Simulation summary

r²SCAN predicts that CaSe2 [#33] has a me* of 0.54 m₀.